Computed values

| formula | space group | case | method | result |
|---|---|---|---|---|
| CeCo3B2 | P6/mmm, No. 191 | +3% (0001) biaxial strain | LAK | density of states within about 0.2 eV of the Fermi energy 0.626 states/eV per atom |
| ordered Ba0.5Sr0.5Cd | R3m, No. 160 | - | HSEsol | calculated electronic band gap 0.00 eV |